Within GGA-PBEsol, As substituting for Se in Mg2Zn2S3Se [P3m1] (1 in 4) (remark: doubtful: the moment doesn't fit the electron count, so bands are partly filled on this k-mesh) is found to have a net spin magnetic moment per cell of 0.556 Bohr magnetons and a largest single-site spin moment (m_max) of 0.119 Bohr magnetons.